Hf1 Se2 Te2 V1 in P3m1, trigonal was studied in rev-vdW-DF2, where its computed band gap equals 0.00 eV.

Within vdW-DF-C09, Ag2 Cu1 In1 La4 in R-3m, rhombohedral is found to have a computed band gap of 0.00 eV.

Within r2SCAN meta-GGA, Cr1 Mo1 Pt6 in P4/mmm, tetragonal is found to have a computed band gap of 0.00 eV.

Pd2 Ru1 Si4 W2 in P3m1, trigonal (at the lattice parameters of W2RuNi2Si4) was studied in HSE06 hybrid DFT, where its computed band gap equals 0.00 eV.